Calculated properties

We ran derived from our DFT code (r2SCAN), and from the RPA on the lowest face (on RPBE's orbitals, with r2SCAN's relaxation) on B2 IrSc and found that its shear modulus times atomic spacing, normalized by the random-phase approximation (RPA) surface energy is 8.9.
When CsCl-type AuLu is calculated with derived from VASP (r2SCAN), and from the RPA on the lowest face (on RPBE's orbitals, with r2SCAN's relaxation), the shear modulus times atomic spacing, normalized by the random-phase approximation (RPA) surface energy is 8.36.
When Ni2B in I4/mcm is calculated with derived from our DFT code (r2SCAN), and from the RPA on the lowest face (on RPBE's orbitals, with r2SCAN's relaxation), the shear modulus times atomic spacing, normalized by the random-phase approximation (RPA) surface energy is 9.2.
When Cu4GaY in Cmmm is calculated with derived from our DFT code (r2SCAN), and from the RPA on the lowest face (on RPBE's orbitals, with r2SCAN's relaxation), the shear modulus times atomic spacing, normalized by the random-phase approximation (RPA) surface energy is 8.4.
When FeSi in Pm-3m is calculated with derived from our DFT code (r2SCAN), and from the RPA on the lowest face (on RPBE's orbitals, with r2SCAN's relaxation), the shear modulus times atomic spacing, normalized by the random-phase approximation (RPA) surface energy is 16.9.
We ran derived from our DFT code (r2SCAN), and from the RPA on the lowest face (on RPBE's orbitals, with r2SCAN's relaxation) on L12 Ni3Ge in Pm-3m and found that its shear modulus times atomic spacing, normalized by the random-phase approximation (RPA) surface energy is 10.7.
We ran derived from our DFT code (r2SCAN), and from the RPA on the lowest face (on RPBE's orbitals, with r2SCAN's relaxation) on Co2AlSi2 in P-3m1 and found that its shear modulus times atomic spacing, normalized by the random-phase approximation (RPA) surface energy is 14.1.